We ran r²SCAN on N on O's site near the interface of amorphous SiO2 on β-Ga2O3(-201) (3.1 Å into the β-Ga2O3 from interface 1) (remark: one site in one model; shallow levels aren't counted) and found that its stable charge with the Fermi level at the VBM of β-Ga2O3 is 1 e and its stable charge with the Fermi level at the CBM of β-Ga2O3 is -1 e. We ran HISS on V_O near the a-Al2O3/β-Ga2O3(-201) interface (1.4 Å from interface 1 in a-Al2O3, coordinated by 3 Al) (remark: one site in one model; shallow levels aren't counted; a lower structure may be missing) and found that its stable charge with the Fermi level at the VBM of β-Ga2O3 is 2 e and its stable charge with the Fermi level at the CBM of β-Ga2O3 is 0.00 e.